TaOsAgO6 (space group P312) (-2% biaxial strain in the (0001) plane) was studied in r2SCAN, where its perpendicular strain ε_⊥ along the (0001) normal equals 2.431 %. Ga (space group R-3m) (-2.25% biaxial strain in the (0001) plane) was studied in r2SCAN, where its perpendicular strain ε_⊥ along the (0001) normal equals 1.081 %. Within HSE06, MgZn5Se2Te4 (space group P3m1) (-1.2% biaxial strain in the (0001) plane) is found to have a perpendicular strain ε_⊥ along the (0001) normal of 0.715 %. Within HSE06, Al6N5As (space group R3) (+0.5% biaxial strain in the (0001) plane) is found to have a perpendicular strain ε_⊥ along the (0001) normal of -0.275 %.